Calculated properties

r²SCAN run on Ga2GeO5 in Pnnm finished: high-frequency dielectric constant ε_∞ (r2SCAN) = 3.28
r²SCAN run on LaBN₂ in P1̄ finished: high-frequency dielectric constant ε_∞ (r2SCAN) = 6.29
r²SCAN run on ZnAlSbTe in R3m finished: high-frequency dielectric constant ε_∞ (r2SCAN) = 9.06
r²SCAN run on Sr₂AlSbO₆ in Fm3̄m finished: high-frequency dielectric constant ε_∞ (r2SCAN) = 3.64
r²SCAN run on ZnC4H2O4·2H2O in P21/c finished: high-frequency dielectric constant ε_∞ (r2SCAN) = 2.84
r²SCAN run on Ca₂AsI in R3̄m finished: high-frequency dielectric constant ε_∞ (r2SCAN) = 5.67
r²SCAN run on LiSi₂N₃ in Cmc2₁ finished: high-frequency dielectric constant ε_∞ (r2SCAN) = 4.02
r²SCAN run on yttrium scandium oxide YSc₃O₆ in Ia3̄ finished: high-frequency dielectric constant ε_∞ (r2SCAN) = 4.15
r²SCAN run on La2CdO4 in Pnma finished: high-frequency dielectric constant ε_∞ (r2SCAN) = 4.09
r²SCAN run on strontium gallium oxide Sr₃Ga₂O₆ in I4/mmm finished: high-frequency dielectric constant ε_∞ (r2SCAN) = 3.79
r²SCAN run on copper beryllium gallium sulfide CuBe₂GaS₄ in I4̄ finished: high-frequency dielectric constant ε_∞ (r2SCAN) = 5.94
r²SCAN run on CaHI in P4/nmm finished: high-frequency dielectric constant ε_∞ (r2SCAN) = 4.19
r²SCAN run on magnesium molybdenum oxide Mg₃MoO₆ in R3̄ finished: high-frequency dielectric constant ε_∞ (r2SCAN) = 4.29
r²SCAN run on MgHgSe2 in I-42d finished: high-frequency dielectric constant ε_∞ (r2SCAN) = 6.52
r²SCAN run on α-NaFeO2-type SrHfN₂ finished: high-frequency dielectric constant ε_∞ (r2SCAN) = 8.62
r²SCAN run on lanthanum aluminum oxide La₃AlO₆ in Cmc2₁ finished: high-frequency dielectric constant ε_∞ (r2SCAN) = 3.89
r²SCAN run on zinc-blende ZnO finished: high-frequency dielectric constant ε_∞ (r2SCAN) = 4.49; vs lab value: ZnO (P63mc): electronic permittivity = 3.72
r²SCAN run on copper(I) azide (CuN₃) in I4₁/amd finished: high-frequency dielectric constant ε_∞ (r2SCAN) = 6.74